Calculated properties

Ba₂LaAuO₄(O₂) (Pc, No. 7) by r2SCAN, harmonic → r2SCAN rms vibrational amplitude of Au per Cartesian direction at 298 K 0.084 angstrom
AuIn₃Te₅ (R3, No. 146), element: Au by r2SCAN+rVV10, harmonic → r2SCAN rms vibrational amplitude of Au per Cartesian direction at 298 K 0.184 angstrom